Computed values

a-InGaZnO4 (low density, 5.24 g/cc), Zn atom (bonded to 4 O; 3.46 Å from the defect) at an O vacancy (charge +2; the missing O was bonded to 1 In and 2 Ga; nearest metals Ga at 1.9 Å, Ga at 2.2 Å, In at 2.7 Å, Ga at 3.2 Å and Zn at 3.5 Å) by DFT (r2SCAN) (remark: not checked against measurements; a learned potential made the glass; without the cell's charged background, about 0.2 eV higher per unit of positive charge; with the core hole its sign may differ) -> initial-state Zn 1s core-level binding energy shift relative to the Zn average in the defect-free film 0.04 eV, defect-induced initial-state shift in the Zn 1s binding energy of the same atom -0.01 eV